DFT results

## Zn₃Hg₂MgS₆ (space group Cm, monoclinic)
evGW@r2SCAN results
theoretical band gap Eg: 2.59 eV

## Ba₃SiS₄O (space group R3m, rhombohedral)
DFT (r2SCAN) results
theoretical band gap Eg: 3.31 eV